Calculated properties

| crystal | case | theory | site spin magnetisation (Voronoi-cell integration) [electrons] |
|---|---|---|---|
| 4H-SiC | Ti on the Si site adjacent to interstitial C (Ti(Si)–C(i)), 4H polytype, charge -1, spin 1/2, on the quasi-cubic site of Si, about Cs symmetry, nucleus: Si with 4 C at 1.71 to 1.87 Å, 1.71 Å from the atom with the most spin | DD-PBE0 on HSE06 geometries | 0.009 |